Ni2RhSc3 (space group P4/mmm, tetragonal) / HSE06 / theoretical band gap 0.00 eV